tetragonal thallium gallium telluride (TlGaTe2) (I4/mcm), (101) face, d_slab = 7.9 Å
functional: LAK
electron affinity: 3.69 eV

cubic lithium iodide (LiI) (Fm-3m), (001) face, d_slab = 14.8 Å
functional: LAK
electron affinity: 1.09 eV
expt.: LiI (Fm-3m): electron affinity 1.4 eV

ScGaN2 (R-3m), (11-20) surface, 6.2 Å film
functional: DFT (PBE)
electron affinity: 2.85 eV

(010) β-NaFeO2-type magnesium silicon nitride surface, d_slab = 6.5 Å
functional: LAK
electron affinity: 2.52 eV

(11-20) rhombohedral InGaS3 surface (R3c), d_slab = 6.4 Å
functional: PBEsol+D3
electron affinity: 4.95 eV

(10-10) hexagonal MgZnSe2 surface (P63mc), d_slab = 3.6 Å
functional: DFT (PBE)
electron affinity: 3.52 eV

(11-20) rhombohedral CdHgTe2 surface (R3m), d_slab = 9.2 Å
functional: rVV10
electron affinity: 4.25 eV

stishovite (SiO2) (P42/mnm), (110) surface, 8.9 Å film
functional: DFT (PBEsol)
electron affinity: 4.30 eV
expt.: SiO2 (phase not stated): electron affinity 0.9 eV